SiO2 (amorphous, dried, strained exposed Si, 1.4 free OH/nm²), tricarbonyl(trimethylenemethane)ruthenium adsorbed on a full inhibitor layer of aniline (bound by aniline → C6H6N* + H*; 1.4 per nm²), 1.45 nm² periodic slab model | transition-state theory on r2SCAN+rVV10 (remark: not checked against measurements; one patch of a glass that a learned potential made; the slab has a lower form; with estimated vibrations) | Arrhenius parameter Ea of molecular desorption at 250 °C: 0.56 eV | log10 of the desorption prefactor of the molecularly adsorbed species in s⁻¹ at 250 °C: 17.6 | log10 of the rate constant for non-dissociative desorption in s⁻¹ at 150 °C: 10.8 | log10 of the rate constant for non-dissociative desorption in s⁻¹ at 250 °C: 12.2 | log10 of the rate constant for non-dissociative desorption in s⁻¹ at 350 °C: 13.0